Calculated properties

## Nb3Mo in Fm-3m
PBEsol results
density of states within about 0.2 eV of the Fermi energy: 1.035 states/eV per atom
mean Fermi speed: 5.910 10⁵ m/s

## GaIn$_{2}$Te$_{2}$Se in Immm, at 1 gigapascals
LDA results
density of states within about 0.2 eV of the Fermi energy: 0.340 states/eV per atom